First-principles data

HgZn3S2Se2 in P3m1 was studied in GW (G₀W₀@PBE), where its theoretical direct band gap equals 1.466 eV.
CaZnO2 in P-6m2 was studied in MACE-MPA-0 (machine-learned potential) (remark: without LO-TO splitting), where its highest Γ-point phonon frequency equals 484 cm^-1.
Within r²SCAN, CdHg2Se3 in P3m1 is found to have a minimum optical phonon frequency ω_min at the Γ point (imaginary modes negative) of 16.92 cm^-1.
Within HSE06@PBE, an atomically thin sheet of InSe is found to have an electron affinity of 4.04 eV.
hcp La was studied in GGA-PBE (remark: without LO-TO splitting), where its highest Γ-point phonon frequency equals 86 cm^-1.
PtCu in P-6m2 was studied in GGA-PBE, where its density ρ equals 15.29 g cm⁻³, its ⟨dNN⟩ equals 2.690 angstrom, its length of lattice vector a equals 2.727 angstrom, its cell length c equals 4.363 angstrom and its ⟨dNN⟩ (Pt site, 12-fold coordination) equals 2.708 angstrom. In experiments on PtCu (hongshiite, R-3m), the density is 15.63 g/cm³.
SnSiO4 in Cmmm (+1.6% biaxial strain in the (001) plane) was studied in r2SCAN+D3(BJ), where its E(ε) − E(0) equals 6.429 meV/atom and its average in-plane stress (tensile positive) equals 6.988 GPa.
Fe12Pt3Pd in I4/mmm (+2% uniaxial strain along [001]) was studied in r²SCAN, where its net magnetization equals 2.28 Bohr magnetons per atom.
Within HSE, Sc2AlGaN4 in P4/mmm is found to have a theoretical energy band gap of 1.28 eV.
Within GGA-PBEsol, GeSi2 in C2/m is found to have a volume of 21.0 Å³/atom.
Within r2SCAN+rVV10, InBNP in Amm2 is found to have a near-Fermi-level density of states (DOS, window half-width ≈ 0.4 eV) of 0.204 states/eV per atom.
Within GFN1-xTB (tight binding), In7P5As2 in R3m (biaxially strained by +1.5% in the (0001) plane) is found to have an E(ε) − E(0) of 3.990 meV/atom and an average in-plane stress (tensile positive) of 1.566 GPa.